Computed values

| compound | space group | case | theory | remark | result |
|---|---|---|---|---|---|
| BiDy2O2 | No. 139 | at a pressure of 2.5 GPa | PBEsol | - | electronic DOS in a window of about ±0.2 eV centered on the Fermi energy 2.845 states/eV per atom; DOS spin polarization near E_F -95.81 %; highest spin magnetic moment among all atomic sites 4.750 μ_B |
| CoGe2 | P42/mnm | +2% biaxial strain in the (001) plane | HSE06 | - | electronic DOS in a window of about ±0.2 eV centered on the Fermi energy 0.316 states/eV per atom; energy relative to the unstrained structure 7.391 meV atom⁻¹; half-trace of the in-plane stress tensor (compression negative) 3.805 GPa |
| PbRbTe2 | No. 140 | - | optB86b-vdW | - | electronic DOS in a window of about ±0.2 eV centered on the Fermi energy 0.406 states/eV per atom |
| MoHf2Se3Te3 | No. 156 | - | vdW-DF3-opt1 | - | electronic DOS in a window of about ±0.2 eV centered on the Fermi energy 0.305 states/eV per atom |
| Ba3In2Bi4 | C2/m | +1% uniaxial strain along [001] | PBEsol | - | electronic DOS in a window of about ±0.2 eV centered on the Fermi energy 0.243 states/eV per atom; energy relative to the unstrained structure 0.156 meV atom⁻¹; uniaxial stress (+ tensile, − compressive) 0.233 GPa |
| MnCoSe2 | P-4m2 | - | r²SCAN-L | doubtful | electronic DOS in a window of about ±0.2 eV centered on the Fermi energy 0.661 states/eV per atom; average electron speed at the Fermi level 2.011 10⁵ m/s; DOS spin polarization near E_F 72.37 %; highest spin magnetic moment among all atomic sites 3.393 μ_B |
| SiTe2 (silicon ditelluride) | No. 140 | - | HSE06 | doubtful | electronic DOS in a window of about ±0.2 eV centered on the Fermi energy 0.176 states/eV per atom |
| Ta (tantalum) | No. 227 | - | AM05 | - | electronic DOS in a window of about ±0.2 eV centered on the Fermi energy 1.045 states/eV per atom |